Calculated properties

Al(CH3CH(CH2)CH3)(iPr-amd) adsorbed on Al/Cu-terminated η2-CuAl(001) (axes b < c < a), iPr-amd: N,N'-diisopropylacetamidinate by rev-vdW-DF2 → longest Al-N bond length in the adsorbate 1.99 angstrom, longest C-N bond length in the adsorbate 1.56 angstrom